First-principles data

| Formula | Case | Functional | Result |
|---|---|---|---|
| first TS for cleaving the Si-N bond of Si(NH2)2(OH)-NHSiH3 (silicon nitride cluster) with aqueous F⁻ | 2 further explicit waters, etchant at 1 mol/L, associative path; at this point: Si-F forms | ωB97M-V/SMD//B3LYP-D4 | Si(central)–N(leaving) Wiberg index 0.74; central Si atomic charge (IAO) 1.77 e; charge of the departing N atom in the intrinsic atomic orbital basis -1.19 e; bond order (Wiberg) of the nascent Si–F bond 0.21 |
| the third transition state in the aqueous cleavage of the Si-N bond of SiF3-N(SiH3)2 (a cluster model of silicon nitride) by acid hydrolysis with H3O⁺ | 6 further explicit waters, etchant at 1 mol/L, associative path; at this point: H transfer | ωB97M-V/SMD//B3LYP-D4 | Si(central)–N(leaving) Wiberg index 0.59; central Si atomic charge (IAO) 1.97 e; charge of the departing N atom in the intrinsic atomic orbital basis -1.22 e |
| second transition state in the aqueous cleavage of the Si-N bond of SiH(OH)2-NHSiH3 (a cluster model of silicon nitride) by HO2⁻ (keeping its O-O bond) | 3 further explicit waters, etchant at 1 mol/L, associative path; at this point: H transfer | ωB97M-V/SMD//B3LYP-D4 | Si(central)–N(leaving) Wiberg index 0.50; central Si atomic charge (IAO) 1.57 e; charge of the departing N atom in the intrinsic atomic orbital basis -1.07 e |
| intermediate IM1 of aqueous-phase Si–N cleavage by H3PO4 in the Si3N4 model cluster Si(NH2)2(OH)-NHSiH3 | no further explicit waters, etchant at 1 mol/L, associative path; at this point: adduct | ωB97M-V/SMD//B3LYP-D4 | Si(central)–N(leaving) Wiberg index 0.79; central Si atomic charge (IAO) 1.80 e; charge of the departing N atom in the intrinsic atomic orbital basis -1.19 e |
| second transition state of water-phase Si-N scission in the silicon nitride model SiF3-NHSiF3 by F⁻ | 3 further explicit waters, etchant at 1 mol/L, associative path; at this point: Si-O forms | ωB97M-V/SMD//B3LYP-D4 | Si(central)–N(leaving) Wiberg index 0.67; central Si atomic charge (IAO) 2.00 e; charge of the departing N atom in the intrinsic atomic orbital basis -1.22 e; bond order (Wiberg) of the nascent Si–O bond 0.09 |
| the sixth intermediate in the aqueous cleavage of the Si-N bond of Si(NH2)2(OH)-N(SiH3)2 (a cluster model of silicon nitride) by HF with H3PO4 | 3 further explicit waters, etchant at 1 mol/L, its parts already together, associative path; at this point: adduct | ωB97M-V/SMD//B3LYP-D4 | Si(central)–N(leaving) Wiberg index 0.43; central Si atomic charge (IAO) 1.80 e; charge of the departing N atom in the intrinsic atomic orbital basis -1.09 e; Wiberg bond index of the newly formed Si–F bond 0.49 |
| the second intermediate in the aqueous cleavage of the Si-N bond of Si(NH2)F2-NHSiH3 (a cluster model of silicon nitride) by H2PO4⁻ | 3 further explicit waters, etchant at 1 mol/L, associative path; at this point: adduct | ωB97M-V/SMD//B3LYP-D4 | Si(central)–N(leaving) Wiberg index 0.68; central Si atomic charge (IAO) 1.85 e; charge of the departing N atom in the intrinsic atomic orbital basis -1.20 e |
| second intermediate in the aqueous cleavage of the Si-N bond of Si(CH3)(NH2)2-NHSiH3 (a cluster model of SiCN) by F⁻ with NH4⁺ | 3 further explicit waters, etchant at 1 mol/L, its parts already together, associative path; at this point: adduct | ωB97M-V/SMD//B3LYP-D4 | Si(central)–N(leaving) Wiberg index 0.75; central Si atomic charge (IAO) 1.68 e; charge of the departing N atom in the intrinsic atomic orbital basis -1.17 e; Wiberg bond index of the newly formed Si–F bond 0.32 |
| second transition state for cleavage of the Si-N bond in the silicon nitride cluster model Si(OH)F2-NHSiH3 by aqueous H2PO4⁻ | 3 further explicit waters, etchant at 1 mol/L, associative path; at this point: H transfer | ωB97M-V/SMD//B3LYP-D4 | Si(central)–N(leaving) Wiberg index 0.61; central Si atomic charge (IAO) 1.92 e; charge of the departing N atom in the intrinsic atomic orbital basis -1.08 e |
| third transition state of H3PO4 attack on the silicon nitride model cluster Si(NH2)3-NH2 in aqueous solution (Si–N cleavage pathway) | 4 further explicit waters, etchant at 1 mol/L, associative path; at this point: H transfer | ωB97M-V/SMD//B3LYP-D4 | Si(central)–N(leaving) Wiberg index 0.63; central Si atomic charge (IAO) 1.76 e; charge of the departing N atom in the intrinsic atomic orbital basis -0.91 e |
| IM2 in aqueous F⁻ attack cleaving the Si–N bond of the silicon nitride model cluster Si(OH)3–NHSi(NH2)3 | 3 further explicit waters, etchant at 1 mol/L, associative path; at this point: adduct | ωB97M-V/SMD//B3LYP-D4 | Si(central)–N(leaving) Wiberg index 0.35; central Si atomic charge (IAO) 1.85 e; charge of the departing N atom in the intrinsic atomic orbital basis -0.95 e; Wiberg bond index of the newly formed Si–F bond 0.48 |
| fourth intermediate in the aqueous cleavage of the Si-N bond of Si(NH2)(OH)2-NHSiH3 (a cluster model of silicon nitride) by HF with H3PO4 | 3 further explicit waters, etchant at 1 mol/L, its parts already together, associative path; at this point: adduct | ωB97M-V/SMD//B3LYP-D4 | Si(central)–N(leaving) Wiberg index 0.48; central Si atomic charge (IAO) 1.86 e; charge of the departing N atom in the intrinsic atomic orbital basis -0.93 e; Wiberg bond index of the newly formed Si–F bond 0.53 |